{"formula": "Mg diffusion along the Σ7 (321)[-111] symmetric tilt grain boundary in fcc Al", "xc": "GGA-PBEsol", "remark": "the same calculation in r2SCAN missed its lab check", "migration barrier of the pair of substitutional Mg and a vacancy on Al sites (along [-111]) [eV]": 0.98, "migration barrier of the pair of substitutional Mg and a vacancy on Al sites (along [1-45]) [eV]": 0.98}